First-principles data

r2SCAN+rVV10 with HSE06 band edges run on GaAs(110) on top of CuInS2(110) finished: valence band offset (GaAs relative to CuInS2) = 0.594 eV, conduction band offset (GaAs relative to CuInS2) = 0.712 eV
r2SCAN+rVV10 run on P-6m2 MoC(10-11) on P42/n Ag4SiO4(101) (remark: this method failed a lab check: work of separation) finished: ideal work of separation (W_sep) = 3.02 J m-2
r2SCAN+rVV10 with HSE06 band edges run on WS2(0001) on top of RbAu(110) finished: valence band offset (WS2 relative to RbAu) = -1.75 eV, conduction band offset (WS2 relative to RbAu) = -0.427 eV
r2SCAN+rVV10 run on MgTe2(100) on top of K2PdCl4(001) finished: ideal work of separation (W_sep) = 0.201 J m-2, shortest distance across the interface = 3.51 Å, interface dipole barrier = 1.10 eV